First-principles data

Formula; Symmetry; Case; Functional; Remark; Result
Co2Mn3; C2/m; -; MACE-MPA-0 (machine-learned potential); not the ground state; "shear modulus (Hill average) 94.83 GPa; Young's modulus (Hill average) 226.3 GPa; Poisson's ratio (Hill average) 0.193; longitudinal speed of sound in a polycrystal 5.369 km/s; transverse speed of sound in a polycrystal 3.310 km/s; elastic Debye temperature 491.1 K"
Cu2CoTiSe4; I-42m; -; PET-OMat-S (machine-learned potential); -; "shear modulus (Hill average) 12.21 GPa; Young's modulus (Hill average) 34.56 GPa; elastic constant C11 79.64 GPa; elastic constant C12 65.13 GPa; elastic constant C13 62.19 GPa; elastic constant C33 75.82 GPa"
Cd2HgZn2Te5; R3m; R3m order with 30% unlike pairs; Stillinger-Weber (force field); -; "shear modulus (Hill average) 18.91 GPa; Young's modulus (Hill average) 50.06 GPa; elastic constant C11 79.66 GPa; elastic constant C12 36.13 GPa; elastic constant C13 30.92 GPa; elastic constant C33 72.00 GPa"
TaTcIrGa; P42/mmc; -; PET-OMAD-S (machine-learned potential); -; "shear modulus (Hill average) 107.2 GPa; Young's modulus (Hill average) 281.1 GPa; elastic constant C11 381.0 GPa; elastic constant C12 170.7 GPa; elastic constant C13 182.5 GPa; elastic constant C33 395.6 GPa"
Ba2Rh2Zn; C2/c; -; PET-MAD-S 1.6 (machine-learned potential); -; "shear modulus (Hill average) 17.66 GPa; Young's modulus (Hill average) 48.17 GPa; energy relative to the R-3m structure 37.17 meV/atom; Poisson's ratio (Hill average) 0.364; longitudinal speed of sound in a polycrystal 3.332 km/s; transverse speed of sound in a polycrystal 1.541 km/s"
CaPdNi; Imma; -; SevenNet-0 (machine-learned potential); -; "shear modulus (Hill average) 28.72 GPa; Young's modulus (Hill average) 77.76 GPa; Poisson's ratio (Hill average) 0.354; longitudinal speed of sound in a polycrystal 4.394 km/s; transverse speed of sound in a polycrystal 2.089 km/s; elastic Debye temperature 270.7 K"
CoV3Ge2; P3m1; -; PET-OMat-S (machine-learned potential); -; "shear modulus (Hill average) 41.78 GPa; Young's modulus (Hill average) 115.6 GPa; elastic constant C11 232.8 GPa; elastic constant C12 162.7 GPa; elastic constant C13 102.5 GPa; elastic constant C33 288.0 GPa"
Sr3Ni2O5; Immm; -; MACE-MPA-0 (machine-learned potential); -; "shear modulus (Hill average) 48.55 GPa; Young's modulus (Hill average) 119.9 GPa; Poisson's ratio (Hill average) 0.235; longitudinal speed of sound in a polycrystal 5.155 km/s; transverse speed of sound in a polycrystal 3.035 km/s; elastic Debye temperature 410.7 K"
Ti2Cu2GeSiSb2; P-4m2; on the lattice of Zr2Cu2GeSiSb2; PET-OMat-S (machine-learned potential); -; "shear modulus (Hill average) 27.26 GPa; Young's modulus (Hill average) 71.61 GPa; elastic constant C11 105.2 GPa; elastic constant C12 60.07 GPa; elastic constant C13 47.86 GPa; elastic constant C33 71.48 GPa"
Sc3Pb7; Cmmm; -; PET-OMat-S (machine-learned potential); -; "shear modulus (Hill average) 14.28 GPa; Young's modulus (Hill average) 39.07 GPa; Poisson's ratio (Hill average) 0.368; longitudinal speed of sound in a polycrystal 2.665 km/s; transverse speed of sound in a polycrystal 1.217 km/s; elastic Debye temperature 135.6 K"
HfFeAs; P-62m; -; PET-OMat-S (machine-learned potential); not the ground state; "shear modulus (Hill average) 66.28 GPa; Young's modulus (Hill average) 174.2 GPa; elastic constant C11 235.8 GPa; elastic constant C12 125.1 GPa; elastic constant C13 125.2 GPa; elastic constant C33 193.1 GPa"
CsK2I3; P-3m1; -; vdW-DF-cx; -; "shear modulus (Hill average) 5.48 GPa; Young's modulus (Hill average) 14.22 GPa; elastic constant C11 18.58 GPa; elastic constant C12 6.02 GPa; elastic constant C13 10.02 GPa"